r²SCAN+rVV10 run on otherwise H-terminated Si(110), reaction GeH4(g) → GeH3* + H* (dissociative adsorption) at two top atoms that face each other across a trough (bare Si and bare Si), 1.25 nm² cell finished: ZPE correction to the adsorption energy of the unreacted adsorbed state = 0.02 eV, ZPE(product) − ZPE(separated reactants) = 0.05 eV
r²SCAN+rVV10 run on (2×1)-reconstructed Ge(100) carrying one H on every dimer atom, etch step I(g) → I (on its neighbour Ge), with the surface's Ge-Ge (the named bond) parted, and Ge-H formed (the first reaction of I• near the Ge-Ge dimer bond of (*Ge)2(*GeH)GeI), 1.28 nm² cell (remark: the radical is already chemically bound; without the halogen atom's spin-orbit coupling) finished: ZPE correction to the adsorption energy before reaction = 0.01 eV
r²SCAN+rVV10 run on β-Si3N4(0001) with 6.0 × 10¹⁴ OH/cm² and 6.0 × 10¹⁴ NH/cm², etch step (*N)2SiF2 + HF(g) → (*N)SiF3 + *NH (HF breaking the Si-N back bond; once the site has reacted with 1 HF; the site also has a dative bond to *NH2), 1.50 nm² cell (remark: the surface is metastable, as it has a lower form) finished: zero-point energy correction to the adsorption energy prior to reaction = 0.08 eV, ZPE correction to ΔE_rxn (product relative to separated reactants) = 0.13 eV
r²SCAN+rVV10 run on α-cristobalite SiO2(101) with 4.9 single Si-OH groups per nm², reaction O-H* + CoCl2(tmeda) → O-CoCl(tmeda)* + HCl (first ligand exchange; tmeda = tetramethylethylenediamine), 1.63 nm² cell finished: ZPE correction to the adsorption energy of the unreacted adsorbed state = 0.00 eV, change in the reaction energy on including ZPE, for separated reactants going to separated products = -0.13 eV
r²SCAN+rVV10 run on H/Ge(001)-(2×1), H-covered everywhere but the reaction site, reaction B2H6(g) → BH3* + BH3(g) (dissociative adsorption; one BH3 stays on the Ge atom) at the two atoms of one dimer (bare Ge and bare P), 2.56 nm² cell finished: ZPE correction to the adsorption energy of the unreacted adsorbed state = 0.03 eV, change in the reaction energy on including ZPE, for separated reactants going to separated products = -0.24 eV
r²SCAN+rVV10 run on otherwise bare GaN(10-10) surface under −1.5% biaxial strain, reaction NH3(g) + CH3* → NH2* + CH4(g) (exchange with a surface group; the molecule's H atom bonds to the surface group's C atom, and the rest of the molecule stays on the surface) at a surface Ga atom, a neighbouring N bears H, 1.28 nm² cell finished: ZPE correction to the adsorption energy of the unreacted adsorbed state = 0.13 eV, change in the reaction energy on including ZPE, for separated reactants going to separated products = 0.00 eV
r²SCAN+rVV10 run on LiF(100) facet, ligand transfer F* + GaCl3 → Cl* + GaFCl2, which hands Cl to a top Li atom (originally bonded to 5 F), 1.18 nm² cell finished: ZPE correction to the adsorption energy before reaction = 0.01 eV
r²SCAN+rVV10 run on hydroxylated monoclinic-phase HfO2 (-111), OH site density 2.3 per nm² terminal plus 2.3 per nm² bridging, reaction O-H* + ZrCp(NMe2)3 → O-Zr(C5H5)(NMe2)2* + HNMe2 (first ligand exchange), 1.31 nm² cell finished: ZPE correction to the adsorption energy of the unreacted adsorbed state = 0.04 eV, change in the reaction energy on including ZPE, for separated reactants going to separated products = 0.02 eV
r²SCAN+rVV10 run on Si0.5Ge0.5(100)-(2×1), with one Cl on each dimer atom, etch step (*Ge)(*Si)(*SiCl)GeCl + Cl(g) → (*Si)(*SiCl)GeCl2 + *Ge• (Cl• breaking the Ge-Ge back bond), at a site where one Ge atom starts bonded to Cl at 2.16, Si at 2.41, Si at 2.47, Ge at 2.44 Å, 1.22 nm² cell (remark: one random arrangement of the alloy; without the halogen atom's spin-orbit coupling) finished: ZPE correction to the adsorption energy before reaction = 0.01 eV
r²SCAN+rVV10 run on bare anatase TiO2(001), etch step CH3F(g) → CH3 (on 1 O) + F (on 1 Ti), with the surface's Ti-O parted (CH3F breaking its C-F bond), 1.28 nm² cell (remark: the surface is metastable, as it has a lower form) finished: ZPE correction to the adsorption energy before reaction = 0.07 eV, ZPVE correction to ΔE_rxn (product relative to separated reactants) = 0.07 eV
r²SCAN+rVV10 run on hydroxylated rutile SnO2(110), with 4.7 terminal OH and 4.7 bridging OH per nm², reaction O-H* + InMe2(dmp) → O-InMe(dmp)* + CH4 (first ligand exchange; dmp = 3-dimethylaminopropyl), 1.29 nm² cell (remark: sensitive to the slab's thickness) finished: ZPE correction to the adsorption energy of the unreacted adsorbed state = 0.01 eV
r²SCAN+rVV10 run on hydroxylated α-Al2O3(0001) slab carrying 15.3 bridging OH groups per square nanometre, reaction O-H* + YCp3 → O-Y(C5H5)2* + CpH (first ligand exchange), 1.37 nm² cell (remark: a ligand has slipped in that state) finished: ZPE correction to the pre-reaction adsorption energy = -0.05 eV
r²SCAN+rVV10 run on bare (110) surface of InAs, etch step *In + *AsH2 + HBr(g) → *In-Br + AsH3(g) (HBr turning AsH2 into AsH3; once the site has reacted with 2 HBr), 1.57 nm² cell finished: zero-point energy correction to the adsorption energy prior to reaction = 0.02 eV, ZPVE term in ΔE_r (sep. reactants → sep. products) = 0.02 eV